Simulation summary

Q: What does PBEsol on HSE06 geometries give for W substituting for Ga (WGa) in zinc-blende gallium monophosphide (space group F4̄3m) (charge +1, spin 1, about Td symmetry, nucleus: P with 1 W at 2.36 Å and 3 Ga at 2.40 Å, 2.36 Å from the atom with the most spin, mean of 4 alike)?
A: The Voronoi atomic spin population ρ is 0.045 electrons.

Q: What does PBEsol on HSE06 geometries give for Si on Hf's site next to interstitial O in HfO2 (space group Pca21) (charge +1, spin 1/2, about C1 symmetry, nucleus: Hf with 7 O at 2.02 to 2.26 Å, 3.11 Å from the atom with the most spin) (remark: the electron may be partly the host's own)?
A: The Voronoi atomic spin population ρ is 0.010 electrons.

Q: What does PBEsol on HSE06 geometries give for a pair made of Ge substituting for Ga and N substituting for O (GeGa–NO) in β-gallium sesquioxide (charge +1, spin 1/2, on the Ga site with 4 O at a mean 1.84 Å and the O site with 3 Ga at a mean 1.87 Å, about C1 symmetry, nucleus: Ga with 4 O at 1.83 to 1.86 Å, 3.42 Å from the atom with the most spin)?
A: The Voronoi atomic spin population ρ is -0.001 electrons.

Q: What does PBEsol on HSE06 geometries give for a pair made of Be substituting for Si and Sc substituting for Si (BeSi–ScSi) in 4H-carborundum (space group P6₃mc) (4H polytype, charge 0, spin 1/2, on the quasi-cubic site of Si and the quasi-cubic site of Si, about C1 symmetry, nucleus: Sc with 5 C at 2.12 to 2.91 Å, part of the defect, 3.79 Å from the atom with the most spin)?
A: The Voronoi atomic spin population ρ is 0.030 electrons.

Q: What does r²SCAN on HSE06 geometries give for a pair made of F substituting for O and Zr substituting for La (FO–ZrLa) in hexagonal lanthanum sesquioxide (charge +1, spin 1/2, on the O site with 6 La at a mean 2.73 Å, about C1 symmetry, nucleus: La with 7 O at 2.34 to 2.78 Å, 6.39 Å from the atom with the most spin)?
A: The Voronoi atomic spin population ρ is 0.004 electrons.

Q: What does HSE06 give for a pair made of Hf substituting for Y and Hf substituting for Y (HfY–HfY) in bixbyite yttrium sesquioxide (charge -1, spin 1/2, on the Y site with 6 O at a mean 2.28 Å and the Y site with 6 O at a mean 2.28 Å, about C1 symmetry, nucleus: Hf with 6 O at 2.01 to 2.20 Å, part of the defect, 3.45 Å from the atom with the most spin)?
A: The Voronoi atomic spin population ρ is 0.002 electrons and the d-orbital spin population in the atom's PAW sphere is 0.001 electrons.

Task: estimate the PBEsol on HSE06 geometries result for N on P's site next to P on In's site in zinc-blende InP (space group F-43m) (charge +1, spin 1/2, about C3v symmetry, nucleus: P with 4 In at 2.55 to 2.56 Å, 3.71 Å from the atom with the most spin, mean of 3 alike) (remark: this charge is never the stable one).
Answer: Voronoi atomic spin population ρ 0.028 electrons

Task: estimate the DD-PBE0 on HSE06 geometries result for Al on Ga's site next to Mn on Ga's site in wurtzite GaN (space group P63mc) (charge +1, spin 3/2, about C1 symmetry, nucleus: Al with 4 N at 1.88 to 1.90 Å, part of the defect, 3.21 Å from the atom with the most spin).
Answer: Voronoi atomic spin population ρ 0.013 electrons